Calculated properties

CoNi4 (space group I4/m), (110) surface, 7.8 Å film by r2SCAN+rVV10 -> work function 4.47 eV
monoclinic Rh3Sn4 (space group C2/m, No. 12), (100) surface, 12.5 Å film by r²SCAN -> density of states within about 0.2 eV of the Fermi level 0.446 states/eV per atom
tetragonal Mg2InBi (space group P4/mmm, No. 123), substitutional lead on the bismuth site (PbBi), 1 in 8 by PBEsol -> density of states within about 0.4 eV of the Fermi level 0.390 states/eV per atom
monoclinic AuSn3Sb (space group P21/c, No. 14), (010) surface, 8.9 Å film by PBEsol -> work function 4.15 eV